We ran ωB97X-D3(BJ) on gaseous SnCl3(OPh)⁺ (doublet, cation of: trichloro(phenoxo)tin) and found that its zero-point energy is 2.687 eV.